Crystal	Symmetry	System	Theory	Remark	Result
orthorhombic NbCo5	Cmmm, orthorhombic	-	MACE-MPA-0 (machine-learned potential)	without LO-TO splitting	highest phonon wavenumber at q = 0 (without LO–TO splitting) 236 cm-1
tetragonal Hf4MoWSi4	P4/m, tetragonal	-	DFT-r2SCAN	-	volume per atom 16.6 Å³/atom
TaSi2	P3212	-	TPSS	-	electronic DOS in a window of about ±0.4 eV centered on the Fermi energy 0.300 states/eV per atom
monoclinic Cd2HgZn2S5	Cm, monoclinic	-	DFT (LDA)	-	theoretical energy gap 0.66 eV
orthorhombic CoPt6In	Pmmm, orthorhombic	point defect Ru(Co), 1 out of 4	DFT-PBEsol	-	electronic DOS in a window of about ±0.4 eV centered on the Fermi energy 1.038 states/eV per atom; spin polarization near the Fermi level -10.29 %; largest single-site spin moment (m_max) 2.126 Bohr magnetons
calcium metastannate	-	(110) film, thickness t ≈ 12 Å (ordered-cell indices), Ba substitution at the outermost Ca sites	HISS	doubtful: the cells may differ in a second way, such as a distortion that only some of them made, so their differences needn't come from the stated change	ionization energy 5.97 eV
hexagonal Sc2AuAl3	P63/mmc, hexagonal	-	PET-OMAD-S (machine-learned potential)	-	C44 56.39 GPa; νH 0.248; longitudinal sound velocity vl (polycrystalline) 5.447 km/s; transverse sound velocity vt of the polycrystalline aggregate 3.155 km/s; elastic-constant Debye temperature TD 401.4 K
tetragonal MgY2Sc (1 1 0) surface	P4/mmm, tetragonal	slab thickness = 5.0 Å	optPBE-vdW	-	E_surf 0.99 J/m2
monoclinic LaScNi2Sn2	C2/m, monoclinic	point defect V(Sc)×, 24-atom host supercell, chemical potentials taken from the elemental phases	DFT-PBEsol	-	ΔEf 3.09 eV
Heusler YAg2In (1 1 0) surface	-	slab thickness = 4.9 Å	DFT-PBEsol	-	electron work function 3.82 eV
rhombohedral MgZnSeTe	R3m, rhombohedral	-	PET-MAD-S 1.6 (machine-learned potential)	-	Hill shear modulus 18.81 GPa; Young's modulus (Voigt–Reuss–Hill average) 49.83 GPa; νH 0.324; longitudinal sound velocity vl (polycrystalline) 4.030 km/s; transverse sound velocity vt of the polycrystalline aggregate 2.055 km/s; elastic-constant Debye temperature TD 226.8 K
NbW3Ni4Ge4	Pm	-	DFT-PBEsol	-	volume per atom 13.4 Å³/atom